DFT results

Compound, Case, Theory, Remark, Result
ferroelectric orthorhombic hafnium oxide, Hf-site Bi, G0W0@r2SCAN + r2SCAN relaxation energies, "spin-orbit coupling matters here, and is left out; the host's gap may be too narrow; not converged with the cell's size; not checked against measurements", (+1/−1) CTL above the VBM 1.91 eV
4H-silicon carbide, "Si-site Mn, minimum-energy configuration at every charge state", HSE06, its two charges lie on unlike sites or axes; not checked against measurements, "(0/−1) CTL above the VBM 1.64 eV; pressure dependence of the (0/-1) level above E_V, d(E_T − E_V)/dP 13 meV/GPa; rate of change with pressure of E_C − E_T for the (0/-1) level -10 meV/GPa"